Simulation summary

MS-PBEl run on tetragonal Al3SiSr (I4mm, tetragonal), Zn-for-Si substitution (Zn_Si), site fraction 1/5 finished: density of states within about 0.4 eV of the Fermi level = 0.317 states/eV per atom